DFT results

Within DFT-PBEsol, the neutral S self-interstitial in K₂AgVS₄ [C2/c] (32-atom supercell, referenced to the pure elements) (remark: doubtful: it relaxed to a cell whose proportions differ from the given one's by over 8%) is found to have a formation energy of 0.89 eV.
Within HISS, the (10-10) surface plane of CrPdP [P-62m] (10.9 Å thin film) is found to have a N(E) within ~0.2 eV of EF of 0.192 states/eV per atom, a spin polarisation of the electronic states near the Fermi level of 8.63 % and a maximum site-projected spin moment of 3.682 Bohr magnetons.
The (10-10) surface of Pd6Sb2P [P-62m] (6.0 Å film) was studied in SCAN+rVV10 (remark: doubtful: it includes the strain energy of another functional's geometry), where its E_surf equals 1.07 J/m2.
Within DFT (LDA), As substituting for S in Hg5S2Te3 [I-4m2] (1 in 10) (remark: doubtful: it includes the strain energy of another functional's geometry) is found to have a ΔE_sub of 1.22 eV.
Na substituting for Ga (3-fold site) in FeGa₃ (iron trigallide) [P4₂/mnm] (substituted fraction x = 1/24) was studied in DFT-PBEsol, where its total spin magnetic moment of the cell equals 1.999 Bohr magnetons and its maximum site-projected spin moment equals 1.280 Bohr magnetons.
The (0001) surface plane of Cu₃Si (tricopper silicide) [P6₃/mmc] (10.2 Å thin film) was studied in DFT-PBEsol, where its E_surf equals 1.33 J/m2.
Within DFT (r2SCAN), the neutral Pd vacancy (8-fold site) in MgY₂Pd₃Al₄ [P-4m2] (40-atom supercell) is found to have a mean outward relaxation of the nearest neighbours around the defect of 0.093 Å and a maximum displacement of a host atom from its unrelaxed position of 0.308 Å.
Bi₃SbSe₃Te₃ [Cm] was studied in SCAN, where its calculated widest DOS gap near the Fermi level EF equals 0.438 eV and its calculated HOMO-LUMO gap equals 0.438 eV.
MnPd5S [P4/mmm] was studied in WC, where its N(E) within ~0.4 eV of EF equals 0.463 states/eV per atom, its spin polarisation of the electronic states near the Fermi level equals 14.34 % and its maximum site-projected spin moment equals 4.171 Bohr magnetons.
Sn substituting for Si in cubic calcium metasilicate perovskite [Pm-3m] (substituted fraction x = 1/8) was studied in hybrid DFT (HSE06), where its calculated widest DOS gap near the Fermi level EF equals 5.338 eV and its calculated HOMO-LUMO gap equals 5.338 eV.
ZrSHBr [R3m] was studied in r²SCAN+D3(BJ), where its average volume per atom equals 18.0 Å3/atom.
Zr₂AuAl₂ [P4/mbm] was studied in DFT-PBEsol, where its lowest Γ-point phonon frequency excluding acoustic modes (imaginary reported as negative) equals 51.70 cm⁻¹.
Within DFT (r2SCAN), Rb₂CdZn₂O₄ [C2/m] is found to have an average volume per atom of 16.0 Å3/atom.
A (001)-oriented film of TaPt₂ (thickness ~10 Å, Pd replacing the outermost Pt atoms) was studied in DFT (r2SCAN), where its N(E) within ~0.2 eV of EF equals 0.720 states/eV per atom.
The (100) surface plane of Hg₄ZnSe₂Te₃ [Imm2] (4.4 Å thin film) was studied in PBEsol+D3, where its electron affinity equals 3.70 eV.
The (001) surface plane of Sn₃AsTe₂ [C2/m] (13.1 Å thin film) was studied in HISS+SOC, where its workfunction equals 4.86 eV.
Ag substituting for Ca (6-fold site) in Ca₃TeO₆ (calcium orthotellurate) [P2₁/c] (substituted fraction x = 1/12) was studied in DFT-PBEsol, where its total spin magnetic moment of the cell equals 1 Bohr magnetons and its maximum site-projected spin moment equals 0.403 Bohr magnetons.
Within DFT-PBEsol, the (101) surface of Ge2Si [I41/amd] (7.7 Å film, hydrogen-capped) is found to have an ionization energy of 4.53 eV.
Within WC, RuBi₂ [Pnnm] is found to have an average volume per atom of 24.2 Å3/atom.
Within hybrid DFT (HSE06), the (110) surface of MnNi2Zn [Fm-3m] (6.0 Å film) is found to have a workfunction of 4.23 eV.
Within hybrid DFT (HSE06), the (010) surface plane of Fe₂PtNi₄ [Cm] (3.9 Å thin film) is found to have a N(E) within ~0.2 eV of EF of 0.254 states/eV per atom, a spin polarisation of the electronic states near the Fermi level of 12.50 % and a maximum site-projected spin moment of 3.505 Bohr magnetons.
Ta₃NbV₂N₃ [P1] was studied in DFT (r2SCAN), where its N(E) within ~0.4 eV of EF equals 0.472 states/eV per atom and its mixing enthalpy with respect to Cm TaNbN and Cm TaVN equals 14.80 meV/atom.
The (110) surface plane of Ta₈Ni [I4/mmm] (13.5 Å thin film) was studied in EAM (force field), where its E_surf equals 2.03 J/m2.
Within HISS, the (100) surface plane of Pb₃SSeTe [C2/m] (6.5 Å thin film) is found to have an electron affinity of 4.28 eV.
The (11-20) surface of Co5Cu [P-6m2] (4.9 Å film) was studied in DFT (r2SCAN), where its N(E) within ~0.2 eV of EF equals 0.856 states/eV per atom, its spin polarisation of the electronic states near the Fermi level equals -66.22 % and its maximum site-projected spin moment equals 2.099 Bohr magnetons.
Re substituting for Bi in La₂BiO₂ [I4/mmm] (substituted fraction x = 1/5) was studied in hybrid DFT (HSE06), where its N(E) within ~0.4 eV of EF equals 0.028 states/eV per atom, its spin polarisation of the electronic states near the Fermi level equals 22.20 %, its total spin magnetic moment of the cell equals 3 Bohr magnetons and its maximum site-projected spin moment equals 2.775 Bohr magnetons.
C substituting for N (site 4 of 4) in ZnAl₄GeN₆ [Cm] (substituted fraction x = 1/18) was studied in hybrid DFT (HSE06), where its calculated widest DOS gap near the Fermi level EF equals 2.303 eV, its calculated HOMO-LUMO gap equals 1.902 eV, its total spin magnetic moment of the cell equals 1 Bohr magnetons and its maximum site-projected spin moment equals 0.425 Bohr magnetons.
Within DFT (r2SCAN), a neutral Zn-on-Fe antisite defect in ScFeZn₄ [F-43m] (24-atom supercell, referenced to the pure elements) (remark: doubtful) is found to have a formation energy of 0.12 eV.
Within MACE-MPA-0 (machine-learned potential), Cu4PdO8 [F-43m] is found to have a mixing enthalpy with respect to F-43m Cu₅O₈ and F-43m Pd₅O₈ of 85.70 meV/atom, an isotropic Poisson ratio (VRH) of 0.452, a longitudinal sound speed in the polycrystalline material of 4.953 km/s, a shear sound speed (polycrystalline) of 1.470 km/s and a ΘD (elastic) of 221.1 K.
Within HISS, the (100) surface plane of AgZn₂GaO₄ [I-42m] (7.2 Å thin film) is found to have an ionization energy of 8.28 eV.
Within WC, a neutral S-on-Sn antisite defect (site 4 of 4) in Pb₂Sn₄S₃Se₃ [P3m1] (36-atom supercell) is found to have a calculated HOMO-LUMO gap of 0.000 eV.
Co₂Ni₃Cu [P-3m1] was studied in r²SCAN+rVV10, where its N(E) within ~0.4 eV of EF equals 0.950 states/eV per atom, its spin polarisation of the electronic states near the Fermi level equals -69.10 % and its maximum site-projected spin moment equals 1.989 Bohr magnetons.